Calculated properties

[rev-vdW-DF2] trigonal W2MoSe4Te2 (No. 156), +1.5% biaxial strain in the (0001) plane: mean electron mass = 0.46 electron masses
[DFT-LDA] tetragonal ZnSe (No. 136), +1.5% biaxial strain in the (100) plane: mean electron mass = 0.09 electron masses [measured: unstrained ZnSe (zincblende, F-43m): electron mass 0.14 m_e]
[DFT-LDA] As5P, sheet, +0.75% biaxial strain in its plane: computed smallest direct gap = 0.286 eV
[DFT (r2SCAN)] hexagonal ZrN (No. 189): energy of formation = -1.68 eV per atom [measured: ZrN (B1, Fm-3m): formation enthalpy -365.5 kJ/mol]
[r²SCAN+D4] tetragonal Ba4Bi2S (No. 139): mean electron mass = 0.29 electron masses
[DFT (r2SCAN)] CaWO4 (I41/a), +2% biaxial strain in the (100) plane: lattice constant c = 11.59 Å, density = 5.952 g/cm³, mean distance to the nearest neighbour = 1.911 Å, shortest distance from O to its first shell of neighbours = 1.795 Å, longest distance from O to its first shell of neighbours = 1.805 Å, strain normal to the (100) plane = -1.674 % [measured: unstrained CaWO4 (scheelite, I41/a): a = 5.24, c = 11.38 Å, density 6.062 g/cm³]
[HSE12s+SOC] triclinic ordered Ba5N2Se0.5S1.5 (No. 1): computed smallest direct gap = 1.537 eV, hole mass (harmonic mean over directions) = 2.641 m_e
[DFT-LDA] trigonal Ni2Pd4Cu3Al3 (No. 156), on the lattice of Ni2Pd4Cu3Sn3: computed band gap = 0.00 eV
[PBEsol+DMFT] Fe2Mn3Pt2Ni (Pmm2), +3% biaxial strain in the (001) plane, other dimensions held: largest lasting moment of a d shell in the paramagnet = 3.495 μB, largest instantaneous moment of a d shell = 3.674 μB
[hybrid DFT (HSE06)] cubic TiAg2Al (No. 225), on the lattice of TiCu2Al: computed band gap = 0.00 eV
[DFT (PBEsol)] cubic Mo4Cr3WMn4In4 (No. 215): net moment = 0.50 μB per atom
[hybrid DFT (HSE06)] NaCl-type BaO, +1.5% shear strain between [001] and [110]: mean distance to the nearest neighbour = 2.764 Å, shortest distance from O to its first shell of neighbours = 2.764 Å, longest distance from O to its first shell of neighbours = 2.764 Å